DFT results

[r2SCAN] Ca3YCo8P8 [P4/mmm, #123]: elastic constant (C11) = 280 GPa, elastic constant (C12) = 47.0 GPa, elastic constant (C13) = 62.4 GPa, elastic constant (C33) = 149 GPa, elastic constant (C44) = 107 GPa, elastic constant (C66) = 96.7 GPa
[r2SCAN] VFeB3 [Cmcm, #63]: states at the Fermi level per eV per atom of its element (V 3d) = 0.89, states at the Fermi level per eV per atom of its element (Fe 3d) = 0.75, states at the Fermi level per eV per atom of its element (B 2p) = 0.047
[r2SCAN] LaAg6Zn6 [Immm, #71]: permittivity at 633 nm (ε1) = -15, permittivity at 633 nm (ε2) = 15
[r2SCAN] Ti6FeGa2 [P-62m, #189]: unscreened plasma energy of free electrons = 3.12 eV, least unscreened plasma energy over polarisations = 2.06 eV, lowest plasmon = 17.08 eV, sunlight absorbed by an opaque piece = 45 %, daylight through a 10 nm film = 22 %, width of hyperbolic range = 0.00 eV
[r2SCAN] NiZn4 [I4/m, #87]: field gradient Vzz (Ni) = 0.24 ×10²¹ V/m², field gradient's asymmetry (Ni) = 0.00, quadrupole coupling size (Ni) = 0.947 MHz, highest NQR line (Ni) = 0.473 MHz, field gradient Vzz (Zn) = 2.80 ×10²¹ V/m², field gradient's asymmetry (Zn) = 0.85
[r²SCAN+rVV10] Cs3Rb2TlBr6 [C2/m, #12]: electrons per atom (filled shells, Tl 6p) = 0.8, electrons per atom (filled shells, Br 4p) = 5.7, band centre from the valence band top (filled shells, Br 4p) = -1.02 eV
[r2SCAN] CsK2ZnH5 [I4/mcm]: quadrupole coupling size (K) = 2.13 MHz, highest NQR line (K) = 1.07 MHz, field gradient Vzz (Zn) = -1.29 ×10²¹ V/m², field gradient's asymmetry (Zn) = 0.00, quadrupole coupling size (Zn) = 3.81 MHz, highest NQR line (Zn) = 1.14 MHz
[HSE06] Ga2ZrI6 [R-3, #148]: theoretical band gap = 1.67 eV
[r²SCAN+rVV10 shifted to the HSE06 gap] double perovskite Cs2KScCl6: refractive index at long wavelengths = 1.66, electronic permittivity = 2.76, refractive index at 589 nm = 1.69, Abbe number = 40, onset of direct absorption at 1 per μm = 5.90 eV, theoretical onset above band gap = 0.19 eV
[r2SCAN] Ba3Sr2Ag2 [C2/m, #12]: elastic constant (C44) = 9.4 GPa, elastic constant (C55) = 4.8 GPa, elastic constant (C66) = 9.4 GPa, elastic constant (C15) = 0.7 GPa, elastic constant (C25) = -1.3 GPa, elastic constant (C35) = 1.6 GPa
[r2SCAN] Cs4KPu3O12 [Immm, #71]: formation energy = -2.45 eV/atom
[r2SCAN] BaSr2Au2 [P4/mbm]: quadrupole coupling size (Sr) = 30.7 MHz, highest NQR line (Sr) = 5.11 MHz